Calculated properties

amorphous In-Ga oxide (In:Ga = 1:2), Ga atom (bonded to 5 O at 1.85 to 2.04 Å), defect-free, quenched sample 8 by r2SCAN with semicore states (remark: such values missed their lab check; a learned potential made the glass) → C_Q (e²qQ/h) of ⁷¹Ga -13.8 MHz